formula & case & theory & result \\
\hline
gaseous RuO2Cl2 & name: dichlorodioxoruthenium & ωB97M-V//ωB97X-D3(BJ) & contribution of oxygen 2p atomic orbitals to the molecular orbital holding the excess electron in the relaxed anion 47 %; contribution of ruthenium 4d atomic orbitals to the molecular orbital holding the excess electron in the relaxed anion 46 %; contribution of chlorine 3p atomic orbitals to the molecular orbital holding the excess electron in the relaxed anion 5 %; r_rms of the extra electron's orbital in the relaxed anion 1.5 Å \\
gaseous Rh(O)H2 & name: dihydridooxorhodium & ωB97M-V//ωB97X-D3(BJ) & contribution of oxygen 2p atomic orbitals to the molecular orbital holding the excess electron in the relaxed anion 43 %; contribution of rhodium 4d atomic orbitals to the molecular orbital holding the excess electron in the relaxed anion 40 %; contribution of rhodium 5s atomic orbitals to the molecular orbital holding the excess electron in the relaxed anion 13 %; excess-electron orbital weight outside the occupied free-atom shells (relaxed anion) 4 %; r_rms of the extra electron's orbital in the relaxed anion 1.5 Å \\
gaseous CHF2O & name: difluoromethoxy radical & ωB97M-V//ωB97X-D3(BJ) & contribution of oxygen 2p atomic orbitals to the molecular orbital holding the excess electron in the relaxed anion 74 %; contribution of hydrogen 1s atomic orbitals to the molecular orbital holding the excess electron in the relaxed anion 12 %; contribution of fluorine 2p atomic orbitals to the molecular orbital holding the excess electron in the relaxed anion 10 %; r_rms of the extra electron's orbital in the relaxed anion 1.3 Å \\
gaseous mmp & name: 1-methoxy-2-methyl-2-propoxyl radical & ωB97M-V//ωB97X-D3(BJ) & contribution of oxygen 2p atomic orbitals to the molecular orbital holding the excess electron in the relaxed anion 79 %; contribution of carbon 2p atomic orbitals to the molecular orbital holding the excess electron in the relaxed anion 12 %; r_rms of the extra electron's orbital in the relaxed anion 1.5 Å \\
gaseous ClO & name: chlorine monoxide & ωB97M-V//ωB97X-D3(BJ) & contribution of oxygen 2p atomic orbitals to the molecular orbital holding the excess electron in the relaxed anion 75 %; contribution of chlorine 3p atomic orbitals to the molecular orbital holding the excess electron in the relaxed anion 22 %; r_rms of the extra electron's orbital in the relaxed anion 1.3 Å \\
gaseous NO3 & name: the neutral radical of the nitrato ligand & ωB97M-V//ωB97X-D3(BJ) & contribution of oxygen 2p atomic orbitals to the molecular orbital holding the excess electron in the relaxed anion 100 %; r_rms of the extra electron's orbital in the relaxed anion 1.5 Å \\
gaseous dmamp & name: 1-dimethylamino-2-methyl-2-propoxyl radical & ωB97M-V//ωB97X-D3(BJ) & contribution of oxygen 2p atomic orbitals to the molecular orbital holding the excess electron in the relaxed anion 78 %; contribution of carbon 2p atomic orbitals to the molecular orbital holding the excess electron in the relaxed anion 14 %; r_rms of the extra electron's orbital in the relaxed anion 1.5 Å \\